Calculated properties

We ran DFT-r2SCAN on monoclinic Ag4SeTe (010) [Pc, No. 7] (slab thickness = 8.7 Å) and found that its EA is 4.2 eV.
We ran BLYP on orthorhombic Ti2HfCN2 (010) [Imm2, No. 44] (slab thickness = 4.3 Å) (remark: doubtful: it includes the strain energy of another functional's geometry) and found that its surface energy is 1.1 J/m².
We ran DFT-r2SCAN on cubic Si4Sn3Ge [P-43m, No. 215] and found that its formation enthalpy is 0.1 eV atom⁻¹.
When rhombohedral GeSiCSn (11-20) [R3m, No. 160] (slab thickness = 5.7 Å) is calculated with DFT-PBE, the N(E) within ~0.2 eV of EF is 0.479 states/eV per atom.
When tetragonal SnSiO4 (100) [P-42_1m, No. 113] (slab thickness = 4.5 Å) is calculated with DFT-PBE, the surface energy is 0.3 J/m².
When the (11-20) surface of B2AsSb [R3m] (7.1 Å film) is calculated with RPBE, the EA is 4.3 eV.
When the (010) surface of CoFe [P21/m] (8.0 Å film) is calculated with DFT-PBEsol, the N(E) within ~0.2 eV of EF is 0.961 states/eV per atom, the spin polarization around the Fermi energy is -69.78 % and the max. atomic spin moment ms is 2.867 μ_B.
We ran DFT-PBEsol on neutral H_i in wurtzite magnesium oxide [P6_3mc, No. 186] (36 atoms per supercell) and found that its maximum atomic displacement in the host lattice is 0.793 Å.
We ran DFT-r2SCAN on P substituting for S in a sheet of Nb2CS2 (12.5% P) and found that its N(E) within ~0.4 eV of EF is 0.278 states/eV per atom.
We ran DFT-PBE on SrCaScVO6 [I-4] (remark: doubtful) and found that its harmonic average of the effective mass of holes over crystal directions is 1.596 mₑ.
When CoAg [P-6m2] is calculated with DFT-PBE (remark: doubtful), the N(E) within ~0.2 eV of EF is 0.983 states/eV per atom.
We ran WC on tetragonal strontium hafnate (100) (slab thickness = 11.4 Å) and found that its EA is 2.1 eV.